| compound | symmetry | system | method | a* − b* |
|---|---|---|---|---|
| orthorhombic YNiIr2Si2 | Imma | - | DFT-r2SCAN | 0.3 |
| orthorhombic rhodium monosilicide | Pnma | - | DFT-r2SCAN | 5.8 |
| AcHf2N3 | P-3m1 | - | DFT-r2SCAN | -50.2 |
| hexagonal Pa2ZnAl3 | P6_3/mmc | - | DFT-r2SCAN | 0.7 |
| orthorhombic ordered Hf0.25Ti0.75C | Cmmm | - | DFT-r2SCAN | -0.8 |
| tetragonal CuGa2Te4 | I-42m | - | r²SCAN+rVV10 | 2.6 |
| hexagonal BaPd4Ga6 | P-6m2 | - | DFT-r2SCAN | -12.9 |
| BaCu2Sn2 | C2/m | - | r²SCAN+rVV10 | -4.9 |
| orthorhombic PbHgSe | Cmme | wavelength: 633, thickness: 10 | DFT-r2SCAN | 6.4 |
| hexagonal Hf5Ge3N | P6_3/mcm | - | DFT-r2SCAN | -3.7 |
| trigonal Bi4Sb3Te | P-3m1 | wavelength: 633, thickness: 10 | r²SCAN+rVV10 | 0.7 |
| tetragonal CuAu2AsSe4 | I-4 | - | DFT-r2SCAN | -14.5 |
| monoclinic Co3Ni5 | P2/m | - | DFT-r2SCAN | 1.2 |
| orthorhombic dihafnium sulfide | Pnnm | - | DFT-r2SCAN | -1.6 |
| ScV2Al4 | I4/mmm | - | DFT-r2SCAN | -11.5 |
| MAX-phase Ti2GaN | - | - | DFT-r2SCAN | -5.6 |